## KAuBi (space group P63/mmc)
hybrid DFT (HSE06) results
formation enthalpy: -0.28 eV atom⁻¹

## LiNiCrF6 (space group P42nm)
DFT (r2SCAN) results
formation enthalpy: -2.86 eV atom⁻¹

## LiCu2VSe4 (space group Pma2)
r2SCAN+rVV10 results
formation enthalpy: -0.69 eV atom⁻¹

## CoNiGe2 (space group P21/m)
DFT (r2SCAN) results
formation enthalpy: -0.17 eV atom⁻¹

## K3AuH5 (space group I4/mcm)
DFT (r2SCAN) results
formation enthalpy: -0.20 eV atom⁻¹

## Mg6SiSb2Te (space group P1)
DFT-PBE results
formation enthalpy: -0.37 eV atom⁻¹

## Ra2GaNbO6 (space group Fm-3m)
DFT (r2SCAN) results
formation enthalpy: -2.82 eV atom⁻¹

## IrBi2 (space group P21/c)
DFT (r2SCAN) results
formation enthalpy: 0.01 eV atom⁻¹

## CaSiP (space group Cmcm)
DFT (r2SCAN) results
formation enthalpy: -0.74 eV atom⁻¹

## Cs2HgCl4 (space group Ama2)
r2SCAN+rVV10 results
formation enthalpy: -1.70 eV atom⁻¹

## Cu2FeVO4 (space group P2/m)
r2SCAN+U results
formation enthalpy: -1.53 eV atom⁻¹

## Th2Co9Ni8 (space group R-3m)
DFT (r2SCAN) results
formation enthalpy: -0.12 eV atom⁻¹

## LaAuPb (space group P63mc)
DFT (r2SCAN) results
formation enthalpy: -0.84 eV atom⁻¹

## YSc2Te2Br5 (space group P-1)
r2SCAN+D4 results
formation enthalpy: -1.83 eV atom⁻¹

## Cs2AuTlGe4 (space group Pmmn)
r2SCAN+rVV10 results
formation enthalpy: -0.14 eV atom⁻¹

## Bi4Be3O3 (space group P321)
r2SCAN+rVV10 results
formation enthalpy: -1.65 eV atom⁻¹

## TlBiF4 (space group P21/m)
DFT (r2SCAN) results
formation enthalpy: -2.38 eV atom⁻¹

## CaCrO(AsO4) (space group C2/c)
r2SCAN+U results
formation enthalpy: -2.33 eV atom⁻¹

## HoScO2Br2 (space group P2/c)
r2SCAN+rVV10 results
formation enthalpy: -3.17 eV atom⁻¹

## UTeO6 (space group R-3)
DFT (r2SCAN) results
formation enthalpy: -2.10 eV atom⁻¹

## BaZn2AlP3 (space group P42/mmc)
LAK results
formation enthalpy: -0.69 eV atom⁻¹

## PbLu2F8 (space group C2/m)
DFT (r2SCAN) results
formation enthalpy: -3.90 eV atom⁻¹

## Fe5Co8Al3 (space group Pm-3m)
DFT (r2SCAN) results
formation enthalpy: -0.35 eV atom⁻¹

## Nb3Fe3Be2B (space group P-62m)
DFT (r2SCAN) results
formation enthalpy: -0.24 eV atom⁻¹